{"compound": "gaseous IrFCl", "system": "name: chlorofluoroiridium", "method": "ωB97X-D3(BJ)", "Ir–F interatomic distance [Å]": 1.876, "Ir–Cl interatomic distance [Å]": 2.169, "Cl–Ir–F angle [deg]": 180}
{"compound": "gaseous IrF2Cl2⁺", "system": "singlet, cation of: dichlorodifluoroiridium", "method": "ωB97X-D3(BJ)", "remark": "a ground state's spin is unsure", "distance from the iridium centre to a ligand fluorine atom [Å]": 1.802, "distance from the iridium centre to a ligand chlorine atom [Å]": 2.145, "θ(Cl–Ir–Cl) [deg]": 97, "Cl–Ir–F angle [deg]": 108, "θ(F–Ir–F) [deg]": 124}
{"compound": "TS of the IrF5 + HF abstraction channel in the gas-phase reaction of H atoms with IrF6", "system": "triplet pathway", "method": "ωB97X-D3(BJ)", "remark": "spin-contaminated", "breaking Ir–F bond length [Å]": 1.84, "Mayer bond order (MBO) of the Ir–F bond being broken": 0.93, "length of the forming H–F bond [Å]": 2.24, "Mayer's bond order for the nascent hydrogen-fluorine bond": 0.03}
{"compound": "the gas-phase protolysis IrF6 + HI → IrF5I + HF", "method": "ωB97X-D3(BJ)", "first reactant's reacting Ir–F bond length [Å]": 1.83, "Mayer bond order of the reacting Ir-F bond in the first reactant": 0.96, "Ir Hirshfeld charge (first reactant) [e]": 0.87, "length of the hydrogen–iodine bond that reacts in the second reactant [Å]": 1.61, "H–I Mayer bond order in the second reactant (reacting bond)": 0.99}